First-principles data

BiSc(BO3)2 (R-3) by r²SCAN -> K 144 GPa